Computed values

Crystal  Case  Functional  Remark  Mean tilt of the tails from the surface normal [degrees]
clean (100) facet of MgO  ordered monolayer of the amine C18H39N (R-NH2 → RNH2*, R = octadecyl), areal density 4.55 nm⁻², 2-molecule supercell  rev-vdW-DF2  this kind of calculation missed its lab check; such tilts were far too large  39
uncovered (110) surface of TiO2 with the rutile structure  ordered monolayer of the thiol C12H10S (R-SH → RS* + H*, R = biphenyl-4-yl, H* on a surface anion), areal density 5.23 nm⁻², 2-molecule supercell  rev-vdW-DF2  this kind of calculation missed its lab check; sensitive to the slab's thickness; such tilts were far too large; not every molecule is bonded to the surface; protons moved, so the layer isn't quite the equation's product  13
bare Ta(110)  ordered monolayer of the carboxylic acid C8H8O2 (R-COOH → RCOO* + ½ H2, R = benzyl), 4.35 molecules per nm², 2 per cell  rev-vdW-DF2  this kind of calculation missed its lab check; such tilts were far too large; a carboxylate has bent over, and binds through its carbon too  33.5
uncovered (110) surface of SnO2 with the rutile structure  ordered monolayer of the carboxylic acid C7H5F9O2 (R-COOH → RCOO* + H*, R = 1H,1H,2H,2H-perfluorohexyl, H* on a surface anion), areal density 1.86 nm⁻², 2-molecule supercell  rev-vdW-DF2  this kind of calculation missed its lab check; sensitive to the slab's thickness; such tilts were far too large  78
adsorbate-free Ir(111) surface  ordered monolayer of the phosphonic acid C6H2F5O3P (R-PO(OH)2 → RPO3H* + ½ H2, R = pentafluorophenyl), areal density 3.14 nm⁻², 2-molecule supercell  rev-vdW-DF2  this kind of calculation missed its lab check; such tilts were far too large  10.5
adsorbate-free β-phase Ga2O3(010)  ordered monolayer of the amine C18H39N (R-NH2 → RNH2*, R = octadecyl), areal density 2.91 nm⁻², 2-molecule supercell  rev-vdW-DF2  this kind of calculation missed its lab check; such tilts were far too large; includes a rearrangement of the surface  58.5